DFT results

a free-standing (101) film of 6 cation layers cut from tetragonal (P42/nmc) ZrO2 (indexed on a 3.6 × 3.6 × 5.2 Å cell, bare, doped with 1 Mg for Zr and 1 O vacancy per 45 Å² cell, dopants in the second cation layer) was studied in r²SCAN+rVV10 (remark: not checked against measurements), where its effective coordination number averaged over Mg sites equals 6.0, its ⟨d$_{bond}$⟩ of Mg equals 2.157 Å, its average net Bader charge per Mg atom equals 1.72 e, its minimum distance r$_{min}$ from Mg to the O vacancy site equals 4.21 Å and its change in bond vectors far from the dopant atoms (mean) equals 0.02 Å.
Within PBEsol ΔSCF on r²SCAN+rVV10 geometries, a surface O atom (bonded to 2 Si; 4.0 Å below the adsorbate-free surface's top heavy atom) beside reacted Hf(OiPr)4 (split into C9H21HfO3 (on O) and C3H7O (on Si)) on amorphous SiO2 with 4.1 Si-CH3 per nm² (coverage 0.34 per nm²) (remark: its lab check passed, but had no case like this; one small patch, and a learned potential made the glass; other products may be lower) is found to have a BE(O 1s) relative to E$_{vac}$ of the surface prior to adsorption (single-line experimental calibration) of 537.38 eV and an O 1s BE shift from the substrate signal of 0.08 eV.
The O recoil in hafnium dioxide (HfO$_{2}$) (monoclinic baddeleyite structure, axes a < b < c, β = 99°, bonded to 3 Hf, 192-atom cell at 0 K, kicked along [0.28 -0.91 -1], 45° from pointing at a bonded neighbour, on a line that passes 0.3 Å from the O atom 2.5 Å ahead, one trajectory after a recoil of 39.1 eV) was studied in r²SCAN molecular dynamics (remark: the pseudopotentials are a few % off in the closest collision), where its recoil atom kinetic energy after 27.53 fs equals 0.34 eV, its recoil atom kinetic energy after 41.39 fs equals 0.11 eV, its recoil atom kinetic energy after 61.7 fs equals 0.39 eV, its recoil atom kinetic energy after 92.96 fs equals 1.27 eV, its recoil atom kinetic energy after 140.1 fs equals 0.12 eV and its recoil atom kinetic energy after 209.31 fs equals 0.01 eV.
Within ωB97M-V//ωB97X-D3(BJ), the gas-phase dissociation Si(NMe2)⁺ → Si + NMe2⁺ (rearranged) (remark: not checked against measurements) is found to have an E$_{diss}$ at 0 K of 3.46 eV.
Interstitial B in BN (F-43m) (charge 0, C2v symmetry, local vibrational mode: the 2nd highest of 3, mostly of atoms other than the defect's B) was studied in RPBE at r²SCAN's lattice (remark: may lie within the host's longitudinal optical band), where its harmonic vibrational frequency equals 1360 cm⁻¹.
HCHO* → CH$_{2}$* + O* on Rh(111) already carrying 9.9 × 10¹⁴ CO/cm² (1.01 nm² cell) was studied in r²SCAN+rVV10//rev-vdW-DF2 (remark: not checked against measurements; the slab's lower magnetic state isn't used), where its reaction energy for separately adsorbed reactants and products equals 0.22 eV.
Within PBEsol on r²SCAN geometries, Co impurity in gold (Au) (Fm-3m, No. 225) (remark: the same calculation in r2SCAN missed its lab check on differences between solutes) is found to have an equilibrium E$_{a}$ for diffusion via vacancies, from the ground-state site of 1.55 eV.
The (Si$_{\mathrm{N}}$–Ti$_{\mathrm{Si}}$) defect complex in β-silicon nitride (charge +2, spin 3/2, on the N site with 3 Si at a mean 1.74 Å, about Cs symmetry, nucleus: Si with 4 N at 1.72 to 1.79 Å, 3.5 Å from the atom with the most spin, mean of 2 alike) was studied in hybrid DFT (HSE06) (remark: the ground state is unsure; the isotropic part lacks core polarization), where its ²⁹Si a$_{iso}$ equals -5.46 MHz and its ²⁹Si dipolar hyperfine coupling T (A∥ = a$_{iso}$ + 2T) equals -0.48 MHz.
Within HSE06 (partly with r²SCAN force constants) + T-matrix and Boltzmann transport, Y on Si's site in 3C-SiC (F-43m) (charge +1, 2 unpaired electrons, no free-carrier scattering) (remark: the same calculation in r2SCAN missed its lab check on dopants that give free carriers; the defect's scattering is probably a little low; leaves out scattering by the defect's spin or reorientation; may not be converged in the phonon mesh; from a small supercell, whose images affect the defect strongly) is found to have a critical defect concentration for a 10% drop in κ$_{L}$ at 300 K of 1.6e+18 cm⁻³ and a critical defect concentration for a 50% drop in κ$_{L}$ at 300 K of 3.4e+19 cm⁻³.
Within r²SCAN with half a core hole, an O atom (of a hydroxyl; neighbours Ga at 1.90 Å (which has 4 O), Ga at 1.90 Å (4 O); H at 0.969 Å; 0.97 Å from the defect) at interstitial H (charge +1; as a hydroxyl; nearest metals Ga at 2.5 Å, Ga at 2.5 Å, Ga at 2.8 Å, Zn at 3.1 Å and Zn at 3.3 Å) in amorphous Ga-Zn mixed oxide with a molar Ga-to-Zn ratio of 5:1 (remark: such values missed their lab check; a learned potential made the glass) is found to have an O K-edge XAS onset shift vs. the same atom in the defect-free structure of 2.59 eV and an E$_{centroid}$(with defect) − E$_{centroid}$(without defect) for the same atom's O K-edge absorption of 1.77 eV.
Within r²SCAN ΔSCF, the (Sc$_{\mathrm{Hf}}$–Sc$_{\mathrm{Hf}}$) defect complex in HZO (HfZrO$_{4}$) (Pc, No. 7) (polar orthorhombic phase, Hf and Zr in alternate (001) planes, charge 0, atom: Sc with 7 O at 2.10 to 2.37 Å, part of the defect) (remark: such values missed their lab check, which had only other elements) is found to have a Sc 2p XPS chemical shift vs. Sc on the Hf site (q = -1) of 0.21 eV, an initial-state contribution to the Sc 2p core-level shift relative to substitutional Sc on the Hf site in charge state -1 of 0.21 eV and a final-state relaxation contribution to the Sc 2p BE shift (reference: Sc on the Hf sublattice at charge -1) of 0.00 eV.
Within hybrid DFT (HSE06), an interstitial H atom near the interface of a Si$_{3}$N$_{4}$ layer on Si(111) (5.8 Å into the Si from interface 1, bonded to 2 Si at charge +1, bonded to 1 Si at charge -1) (remark: one site in one model; this method missed its lab check) is found to have a one third of the trace of the 29Si hyperfine tensor A, atom with the most spin, charge state 0 of -130.2 MHz.